DFT results

compound, system, theory, remark, "energy of removal at the most favourable site found, using surface ligands where any are needed [eV]"
"bare Pd(111) following bromine adsorption, 11.4 × 10¹⁴ cm⁻² Br added", "removal of one surface atom as Pd(g), cell area 0.79 nm²", RPBE//r2SCAN+rVV10, "not checked against measurements; a rebuilt layer, which a real surface needn't reach; an upper bound; its electronic state is in doubt; r2SCAN+rVV10's magnetism here may be an artefact", 3.08